Crystal & Case & Functional & Remark & Result \\
\hline
dried amorphous SiO2, with strained, exposed Si and 1.4 free OH per nm² & reaction MoCl5 → MoCl4* + Cl* at a full inhibitor layer of aniline (bound by aniline → C6H6N* + H*; 1.4 per nm²), less one molecule per cell,, 1.45 nm² cell, gas at 10 Pa & transition-state theory on HSE06-D3(BJ)//r²SCAN+rVV10 & not checked against measurements; one patch of a glass that a learned potential made; the product can fall back, so it assumes a further step that takes 1 s; the slab has a lower form; with estimated vibrations & lg(r$_{net}$ / s⁻¹) per site, competing pathways excluded, T = 250 °C 4.1; lg(r$_{net}$ / s⁻¹) per site, competing pathways excluded, T = 400 °C 1.8; lg(r$_{net}$ / s⁻¹) per site, competing pathways excluded, T = 550 °C -0.9 \\
amorphous Si$_3$N$_4$ with 4.3×10¹⁴ cm⁻² NH$_2$ and 4.3×10¹⁴ cm⁻² NH & reaction N-H* + MoCl5 → N-MoCl4* + HCl at a full inhibitor layer of 2,2,6,6-tetramethyl-3,5-heptanedione (enol) (bound by Hthd + NH2* → C11H19O2* + NH3; 1.7 per nm²), less one molecule per cell,, 1.16 nm² cell, gas at 10 Pa & transition-state theory on optB88-vdW//r²SCAN+rVV10 & not checked against measurements; an unconfirmed saddle; its edge-sharing tetrahedra may be unusually reactive; one patch of a glass that a learned potential made; the adsorbed precursor is ionized, so this holds only at about one per cell; the reference layer relaxed to a lower form; the slab has a lower form; with estimated vibrations & lg(r$_{net}$ / s⁻¹) per site, competing pathways excluded, T = 250 °C 4.1; lg(r$_{net}$ / s⁻¹) per site, competing pathways excluded, T = 400 °C 4.1; lg(r$_{net}$ / s⁻¹) per site, competing pathways excluded, T = 550 °C 3.8 \\
clean (0001) facet of Ru & reaction Hf(OtBu)4 → Hf(OtBu)3* + OtBu* (Hf(OtBu)4 = tetrakis(tert-butoxo)hafnium) at a full inhibitor layer of butylphosphonic acid (bound by BuPO3H2 → PC4H10O3* + ½ H2; 5.7 per nm²), 1.57 nm² cell, gas at 10 Pa & transition-state theory on optB88-vdW//r²SCAN+rVV10 & not checked against measurements; a surface atom is drawn up, over an unknown barrier; from a constrained structure, not a true saddle; the final products' energy is unknown; the reference layer relaxed to a lower form; with estimated vibrations & lg(r$_{net}$ / s⁻¹) per site, competing pathways excluded, T = 150 °C -73.8; lg(r$_{net}$ / s⁻¹) per site, competing pathways excluded, T = 250 °C -60.7; lg(r$_{net}$ / s⁻¹) per site, competing pathways excluded, T = 350 °C -51.8 \\